Computed values

| compound | symmetry | system | method | remark | computed band gap [eV] |
|---|---|---|---|---|---|
| strontium peroxide | Cmcm, No. 63 | - | HSE06 | - | 4.45 |
| Na3CoO2 | P42/mnm, No. 136 | (1 0 0) surface plane, 9.3 Å thick layer | r2SCAN | doubtful: the cells may be in different spin or electronic states, so their differences needn't come from the stated change | 0.81 |
| cesium selenide | - | film, in (010) orientation,, ~10 Å thick, outermost Cs replaced by Tl | HSE06 | - | 2.63 |
| BaMg2AuSi | I4mm, No. 107 | (1 0 0) surface plane, 9.1 Å thick layer | HSEsol | - | 0.00 |
| ZrMoSi | Pnma, No. 62 | - | HSE03 | - | 0.00 |
| Mg3BeC4N8 | I222 | - | HSE06 | - | 5.09 |
| Au8Ag | I4/mmm, No. 139 | (1 1 0) surface plane, 12.2 Å thick layer | WC | - | 0.00 |
| NaTaBr6 | C2/m | - | rVV10 | - | 1.71 |